Ca2 O1 S3 Sn1 in Pmc21, orthorhombic by MACE-MPA-0 (machine-learned potential) -> highest zone-centre vibration of the computed cell 355.9 cm⁻¹
Ge1 Pd3 Si2 Ti3 in Imm2, orthorhombic by DFT (r2SCAN) -> formation energy -0.70 eV/atom
intermetallic Mg2Rh in P-62m, hexagonal, point defect Li_Mg (12-fold site), site fraction 1/18 by rVV10 -> density of states within about 0.4 eV of the Fermi level 0.362 states/eV per atom
PtNi6Ge (platinum nickel germanide) in P-6m2, hexagonal, point defect Pt_Ni[0] (site 1 of 2), 24-atom supercell, referenced to the pure elements by hybrid DFT (HSE06) (remark: doubtful: it includes the strain energy of another functional's geometry) -> formation energy 0.05 eV
Hf3VAl2C2 in P3m1 by DFT (r2SCAN) -> lattice constant a 3.180 Å, lattice constant c 14.02 Å, density 8.985 g/cm³, mean distance to the nearest neighbour 2.364 Å, shortest distance between two atoms 2.098 Å
Rh4PtGa5 in P4/mmm, (110) surface, 8.3 Å film by DFT-PBEsol -> calculated band gap 0.00 eV
orthorhombic Sb2S3, vanadium atom occupying an antimony lattice site (3-fold site), site fraction 1/16 by r2SCAN+rVV10 -> lattice constant a 11.58 Å, lattice constant b 3.851 Å, lattice constant c 10.79 Å, mean distance from the doped site to its 3 nearest neighbours 2.472 Å, change in volume per atom -2.550 %
Pd3AgZn in C2/m, Au substituting for Ag, 1 in 6 by DFT (r2SCAN) -> lattice constant a 14.79 Å, lattice constant b 2.881 Å, lattice constant c 7.272 Å, mean distance from the doped site to its 12 nearest neighbours 2.845 Å, change in volume per atom 0.064 %